| Compound | Symmetry | System | Method | Remark | Result |
|---|---|---|---|---|---|
| Si3N | P6322 | - | PBEsol | - | D(E) averaged from about 0.2 eV below to about 0.2 eV above EF 0.446 states/eV per atom |
| Ba3InO | Pm-3m | (001) biaxial strain, ε = +3% | BLYP | - | D(E) averaged from about 0.2 eV below to about 0.2 eV above EF 0.923 states/eV per atom; E_strain 6.642 meV/atom; average of the two in-plane principal stresses (tension taken as positive) 0.991 GPa |
| VPt | P4/mmm | +2% uniaxial strain parallel to [001] | r²SCAN | - | D(E) averaged from about 0.2 eV below to about 0.2 eV above EF 0.636 states/eV per atom; average vF 4.927 10⁵ m/s; E_strain 6.553 meV/atom; σ_uniaxial (tensile > 0) 7.427 GPa |
| LiBaGaBi2 | I-4m2 | - | PBEsol | - | D(E) averaged from about 0.2 eV below to about 0.2 eV above EF 0.177 states/eV per atom |
| La3CaMg2 | P4/mmm | - | PBEsol | - | D(E) averaged from about 0.2 eV below to about 0.2 eV above EF 0.899 states/eV per atom; Voigt–Reuss–Hill shear modulus 18.32 GPa; modulus of elasticity (Hill average) 45.67 GPa; C11 45.68 GPa; C12 24.65 GPa; C13 24.64 GPa |
| B2 RuSi | - | applied [110]–[001] shear of +1.12% | HISS | - | D(E) averaged from about 0.2 eV below to about 0.2 eV above EF 0.120 states/eV per atom; E_strain 0.448 meV/atom; σ_shear 1.069 GPa |
| PtCu3 | Pm-3m | +3% uniaxial strain along [110], other dimensions held | r²SCAN+rVV10 | - | D(E) averaged from about 0.2 eV below to about 0.2 eV above EF 0.434 states/eV per atom; average vF 6.037 10⁵ m/s |
| Ti3FeRh2 | P4/mmm | on the lattice of Zr3FeRh2 | vdW-DF2 | doubtful | D(E) averaged from about 0.2 eV below to about 0.2 eV above EF 1.119 states/eV per atom; near-EF spin polarization 10.72 %; largest on-site spin moment 1.697 μB |
| Ti3VC2Si2 | P3m1 | on the lattice of Ti3VC2Ge2 | PBEsol | - | D(E) averaged from about 0.2 eV below to about 0.2 eV above EF 0.556 states/eV per atom |
| BaIr2Pd | R3m | - | r²SCAN+rVV10 | - | D(E) averaged from about 0.2 eV below to about 0.2 eV above EF 1.004 states/eV per atom; average vF 2.470 10⁵ m/s |
| LaYCo | Immm | -0.8% uniaxial strain along [100] | optB88-vdW | - | D(E) averaged from about 0.2 eV below to about 0.2 eV above EF 0.929 states/eV per atom |
| Ta4CuAl3 | P3m1 | - | r²SCAN | - | D(E) averaged from about 0.2 eV below to about 0.2 eV above EF 0.688 states/eV per atom |